the gas-phase dissociative electron attachment e⁻ + thd → (CH3)3CCCHC(O)C(CH3)3 + O⁻ (parent molecule: the neutral radical of the 2,2,6,6-tetramethyl-3,5-heptanedionato ligand) was studied in r2SCAN-D4//ωB97X-D3(BJ) (remark: not checked against measurements), where its thermochemical onset at 0 K equals 3.89 eV.
the gas-phase dissociative electron attachment e⁻ + Mo(NtBu)F → Mo(NtBu)⁻ + F was studied in r2SCAN-D4//ωB97X-D3(BJ) (remark: not checked against measurements), where its thermochemical onset at 0 K equals 5.65 eV.
Within ωB97M-V//ωB97X-D3(BJ), the gas-phase dissociative electron attachment e⁻ + ZrMeCl2 → ZrMeCl⁻ + Cl (remark: not checked against measurements) is found to have a thermochemical onset at 0 K of 4.30 eV.
the gas-phase dissociative ionization e⁻ + SnH2(OMe)2 → SnH(OMe)2⁺ + H + 2 e⁻ was studied in B2GP-PLYP-D3(BJ)//ωB97X-D3(BJ) (remark: not checked against measurements), where its thermochemical onset at 0 K equals 10.27 eV.
Within r2SCAN-D4//ωB97X-D3(BJ), dissociative electron capture by gaseous CrO2(OH)2 to give CrO(OH)2 + O⁻ (remark: not checked against measurements; the double hybrid and the other functionals disagree) is found to have a thermochemical onset at 0 K of 3.65 eV.
Within r2SCAN-D4//ωB97X-D3(BJ), dissociative electron attachment to gas-phase CF3CH2OCF2CHF2 forming CF3CH2⁻ and CHF2CF2O (parent molecule: 1,1,2,2-tetrafluoroethyl 2,2,2-trifluoroethyl ether) (remark: not checked against measurements) is found to have a thermochemical onset at 0 K of 2.19 eV.
the gas-phase dissociative ionization e⁻ + Mg(NMe2)(OH) → Mg(OH) + NMe2⁺ + 2 e⁻ was studied in ωB97M-V//ωB97X-D3(BJ) (remark: not checked against measurements; a ground state's spin is unsure; the ion is taken intact, though it has a lower isomer), where its thermochemical onset at 0 K equals 11.72 eV.
Within B2GP-PLYP-D3(BJ)//ωB97X-D3(BJ), the gas-phase dissociative ionization e⁻ + SbMe → Sb + CH3⁺ + 2 e⁻ (remark: not checked against measurements) is found to have a thermochemical onset at 0 K of 11.80 eV.
Within ωB97M-V//ωB97X-D3(BJ), the gas-phase dissociative ionization e⁻ + GaCl2(NEt2) → GaCl(NEt2)⁺ + Cl + 2 e⁻ (remark: not checked against measurements) is found to have a thermochemical onset at 0 K of 11.04 eV.
Within ωB97M-V//ωB97X-D3(BJ), the gas-phase dissociative electron attachment e⁻ + GeCl2(NMe2) → GeCl(NMe2)⁻ + Cl (remark: not checked against measurements) is found to have a thermochemical onset at 0 K of 1.40 eV.
Within B2GP-PLYP-D3(BJ)//ωB97X-D3(BJ), the gas-phase dissociative ionization e⁻ + Re(O)Me → ReMe⁺ + O + 2 e⁻ (remark: not checked against measurements; includes a large, rough spin-orbit shift) is found to have a thermochemical onset at 0 K of 13.81 eV.
the gas-phase dissociative electron attachment e⁻ + Ti(vinyl)(OMe)3 → Ti(OMe)3⁻ + C2H3 was studied in r2SCAN-D4//ωB97X-D3(BJ) (remark: not checked against measurements), where its thermochemical onset at 0 K equals 2.82 eV.
the gas-phase dissociative ionization e⁻ + Si(NMe2)2(OMe) → Si(NMe2)2⁺ + OCH3 + 2 e⁻ was studied in r2SCAN-D4//ωB97X-D3(BJ) (remark: not checked against measurements), where its thermochemical onset at 0 K equals 10.18 eV.
the gas-phase dissociative ionization e⁻ + H2NCH2CH2NH2 → NH2CHCH2NH2⁺ + H + 2 e⁻ (parent molecule: ethylenediamine) was studied in CCSD(T)//ωB97X-D3(BJ), where its thermochemical onset at 0 K equals 9.28 eV.
the gas-phase ion-pair formation e⁻ + ScCl3(OMe2) → ScCl3⁻ + Me2O⁺ + e⁻ was studied in r2SCAN-D4//ωB97X-D3(BJ) (remark: not checked against measurements), where its thermochemical onset at 0 K equals 9.10 eV.
Within ωB97M-V//ωB97X-D3(BJ), the gas-phase dissociative ionization e⁻ + AsHMe2 → AsMe2 + H⁺ + 2 e⁻ (remark: not checked against measurements) is found to have a thermochemical onset at 0 K of 16.48 eV.
the gas-phase dissociative electron attachment e⁻ + ZnEt(NH2) → Zn(NH2)⁻ + C2H5 was studied in B2GP-PLYP-D3(BJ)//ωB97X-D3(BJ) (remark: not checked against measurements), where its thermochemical onset at 0 K equals 1.76 eV.
Within CCSD(T)//ωB97X-D3(BJ), the gas-phase ion-pair formation e⁻ + SiMeF → SiMe⁺ + F⁻ + e⁻ (remark: not checked against measurements) is found to have a thermochemical onset at 0 K of 9.99 eV.
Within PBE0-D3(BJ)//ωB97X-D3(BJ), the gas-phase DI process e⁻ + SiCl2(AsH3) → 2e⁻ + SiCl2⁺ + AsH3 (remark: not checked against measurements) is found to have a thermochemical onset at 0 K of 9.79 eV.
Within r2SCAN-D4//ωB97X-D3(BJ), the gas-phase reaction e + ZnH(OH) → OH⁺ + ZnH + 2e (remark: not checked against measurements) is found to have a thermochemical onset at 0 K of 17.23 eV.
Within B2GP-PLYP-D3(BJ)//ωB97X-D3(BJ), the electron-attachment-induced fragmentation of vapor-phase VOBr2 into VOBr⁻ and neutral Br (remark: not checked against measurements) is found to have a thermochemical onset at 0 K of 1.97 eV.
Within B2GP-PLYP-D3(BJ)//ωB97X-D3(BJ), the gas-phase DEA channel P(SiH3)2 + e⁻ → P(SiH3)⁻ + SiH3 (remark: not checked against measurements) is found to have a thermochemical onset at 0 K of 1.33 eV.
Within PBE0-D3(BJ)//ωB97X-D3(BJ), electron-impact ion-pair formation from gas-phase SiH(OSiH3) giving Si(OSiH3)⁺ and H⁻ (remark: not checked against measurements) is found to have a thermochemical onset at 0 K of 8.77 eV.
the gas-phase dissociative electron attachment e⁻ + SnMe3(NC4H8) → SnMe2(NC4H8) + CH3⁻ (ligand: pyrrolidino) was studied in r2SCAN-D4//ωB97X-D3(BJ) (remark: not checked against measurements), where its thermochemical onset at 0 K equals 2.61 eV.
the gas-phase dissociative ionization e⁻ + HfCp(OMe) → Hf(OMe)⁺ + Cp + 2 e⁻ was studied in r2SCAN-D4//ωB97X-D3(BJ) (remark: not checked against measurements), where its thermochemical onset at 0 K equals 10.39 eV.
Within B2GP-PLYP-D3(BJ)//ωB97X-D3(BJ), the gas-phase dissociative electron attachment e⁻ + C3F8 → n-C3F7 + F⁻ (parent molecule: octafluoropropane) (remark: not checked against measurements) is found to have a thermochemical onset at 0 K of 1.83 eV.
the gas-phase DI process e⁻ + MoF5(SH) → 2e⁻ + MoF5⁺ + SH was studied in B2GP-PLYP-D3(BJ)//ωB97X-D3(BJ) (remark: not checked against measurements), where its thermochemical onset at 0 K equals 11.44 eV.
Within B2GP-PLYP-D3(BJ)//ωB97X-D3(BJ), the gas-phase ion-pair formation e⁻ + BHMeCl → BHMe⁺ + Cl⁻ + e⁻ (remark: not checked against measurements) is found to have a thermochemical onset at 0 K of 8.71 eV.
the gas-phase dissociative ionization e⁻ + Si(NEtMe)(OMe)2 → Si(NEtMe)(OMe)⁺ + OCH3 + 2 e⁻ was studied in ωB97M-V//ωB97X-D3(BJ) (remark: not checked against measurements), where its thermochemical onset at 0 K equals 10.55 eV.
Within PBE0-D3(BJ)//ωB97X-D3(BJ), the gas-phase dissociative ionization e⁻ + ReO2(NMe2) → ReO(NMe2) + O⁺ + 2 e⁻ (remark: not checked against measurements) is found to have a thermochemical onset at 0 K of 20.97 eV.
the Nb(OH)2 + O⁺ + 2e⁻ channel in the electron ionization of gas-phase NbO(OH)2 was studied in ωB97M-V//ωB97X-D3(BJ) (remark: not checked against measurements), where its thermochemical onset at 0 K equals 20.99 eV.
Within CCSD(T)//ωB97X-D3(BJ), the gas-phase dissociative electron attachment e⁻ + SnH2Br2 → SnH2Br + Br⁻ (remark: not checked against measurements) is found to have a thermochemical onset at 0 K of 0.05 eV.